Calculated properties

1. initially bare Si(100), with buckled dimers (p(2×2)), then modified (added HBr: 0.8 per nm²), recoil ejection of SiH from the surface, kick along the outward normal to the group SiH as a whole, which has 3 Si-Si bonds to the surface and whose Si lies 2.02 Å below the highest atom, 1.18 nm² cell at 0 K, one trajectory after a recoil of 8.174 eV: r²SCAN molecular dynamics SiH height at 7.47 fs relative to its initial position 0.54 Å, SiH height at 15.62 fs relative to its initial position 1.05 Å, SiH height at 26.1 fs relative to its initial position 1.56 Å, SiH height at 39.28 fs relative to its initial position 2.04 Å, SiH height at 56.06 fs relative to its initial position 2.52 Å, SiH height at 76.09 fs relative to its initial position 3.00 Å